Computed values

beta-V2O5, substitutional nitrogen on the oxygen site (N_O) / r2SCAN+rVV10, against HSE06's band edges / defect's classical barrier to capture: 0.26 eV / peak energy of the acceptor's emission: 0.82 eV
CsYSe2 (R-3m, #166), substitutional arsenic on the selenium site (AsSe) / the study of a defect (r2SCAN+rVV10, against HSE06's band edges) / defect's classical barrier to capture: 0.74 eV / peak energy of the acceptor's emission: 1.17 eV / defect's formation energy in mid-gap, under the growth that favours it: 1.03 eV
Y3ScO6 (Ia-3, #206), substitutional nitrogen on the oxygen site (NO) / r2SCAN, against HSE06's band edges / defect's classical barrier to capture: 1.07 eV / peak energy of the acceptor's emission: 2.02 eV
Zn5Te4Se (P3m1), Sb on Te's site / r2SCAN+rVV10, against HSE06's band edges / defect's classical barrier to capture: 0.18 eV / peak energy of the acceptor's emission: 0.47 eV